Calculated properties

PBE gives NbTiCN(11-20) surface (R3m) (t_film = 7.7 Å) (remark: doubtful: it includes the strain energy of another functional's geometry) a surface formation energy of 2.94 J m⁻². LDA gives the (110) surface of YCu (Pm-3m) (7.3 Å film) (remark: doubtful: it includes the strain energy of another functional's geometry) a surface formation energy of 1.31 J m⁻². PBE predicts that NbTi2N3(001) surface (I4/mmm) (t_film = 12.8 Å) (remark: doubtful: it includes the strain energy of another functional's geometry) has a surface formation energy of 1.24 J m⁻². PET-OMat-S (machine-learned potential) gives Sn2CuZr(100) surface (P4/nmm) (t_film = 4.1 Å) a surface formation energy of 0.91 J m⁻². SevenNet-0 (machine-learned potential) gives Ge2N2O(010) surface (Cmc21) (t_film = 8.8 Å) a surface formation energy of 1.46 J m⁻². MACE-MPA-0 (machine-learned potential) gives BeGePAs(11-20) surface (R3m) (t_film = 3.8 Å) a surface formation energy of 0.63 J m⁻². PBE gives Al2Mg(010) surface (Cmmm) (t_film = 6.3 Å) a surface formation energy of 0.82 J m⁻². LAK predicts that GaN(10-10) surface (t_film = 11.2 Å) (remark: doubtful: it includes the strain energy of another functional's geometry) has a surface formation energy of 1.79 J m⁻².